r2SCAN gives an O atom (bonded to 2 In and 1 Ga; 3.87 Å from the defect) at interstitial H (charge +1; as a hydroxyl; nearest metals Ga at 2.4 Å, Ga at 2.5 Å, In at 2.5 Å, In at 2.6 Å and Zn at 3.3 Å) in InGaZnO4 with an amorphous structure (remark: not checked against measurements; a learned potential made the glass; without the cell's charged background, about 0.2 eV higher per unit of positive charge; with the core hole its sign may differ) an initial-state O 1s binding-energy shift (relative to its element's mean in the defect-free film) of 0.27 eV and an initial-state O 1s binding-energy shift (relative to the same atom without the defect) of 0.12 eV.